First-principles data

Sr3MnTiO7 (I4mm), at 600 K by r2SCAN+U → heat-carrier mean free path (median) 5.4 nm, median group velocity of heat-carrying phonons 3.8 km s⁻¹, τ_median of heat-conducting phonons 1.8 ps
Ba4SeS3 (Cmmm, #65), at 600 K by r2SCAN+rVV10 → heat-carrier mean free path (median) 35 nm, median group velocity of heat-carrying phonons 1.9 km s⁻¹, τ_median of heat-conducting phonons 15 ps
Sr2NF (Fd-3m, #227), at 300 K by r²SCAN → heat-carrier mean free path (median) 24 nm, median group velocity of heat-carrying phonons 2.8 km s⁻¹, τ_median of heat-conducting phonons 8.4 ps
Mg2FeAsO6 (R3, #146), at 300 K by r2SCAN+U → heat-carrier mean free path (median) 49 nm, median group velocity of heat-carrying phonons 4.5 km s⁻¹, τ_median of heat-conducting phonons 9.4 ps
Bi2MnS4 (Fd-3m, #227), at 300 K by r2SCAN+rVV10 → heat-carrier mean free path (median) 33 nm, median group velocity of heat-carrying phonons 1.7 km s⁻¹, τ_median of heat-conducting phonons 20 ps
FeOsO4 (I4_1md, #109), at 300 K by r2SCAN+U → heat-carrier mean free path (median) 77 nm, median group velocity of heat-carrying phonons 3.2 km s⁻¹, τ_median of heat-conducting phonons 21 ps
K3LiIrO4 (C2/c), at 300 K by r²SCAN → heat-carrier mean free path (median) 9.7 nm, median group velocity of heat-carrying phonons 2.3 km s⁻¹, τ_median of heat-conducting phonons 3.9 ps
Nb3Te4 (P6_3/m, #176), at 600 K by r2SCAN+rVV10 → heat-carrier mean free path (median) 18 nm, median group velocity of heat-carrying phonons 2.0 km s⁻¹, τ_median of heat-conducting phonons 9.0 ps
Cs3(B12H12)Cl (R-3m), at 300 K by r²SCAN → heat-carrier mean free path (median) 13 nm, median group velocity of heat-carrying phonons 1.6 km s⁻¹, τ_median of heat-conducting phonons 8.8 ps
AgIn2SbTe2 (Cmc21), at 300 K by r2SCAN+rVV10 → heat-carrier mean free path (median) 70 nm, median group velocity of heat-carrying phonons 1.3 km s⁻¹, τ_median of heat-conducting phonons 46 ps
Mg6ZnMnO8 (P4/mmm), at 600 K by r2SCAN+U → heat-carrier mean free path (median) 63 nm, median group velocity of heat-carrying phonons 5.3 km s⁻¹, τ_median of heat-conducting phonons 14 ps
ErAsTe (Pnma), at 600 K by r²SCAN → heat-carrier mean free path (median) 12 nm, median group velocity of heat-carrying phonons 2.0 km s⁻¹, τ_median of heat-conducting phonons 5.7 ps